{"formula": "OsTe2", "sg": "Pnnm", "case": "element: Te", "xc": "r2SCAN+rVV10, harmonic", "r2SCAN+vdW rms vibrational amplitude of Te per Cartesian direction at 298 K [Å]": 0.057}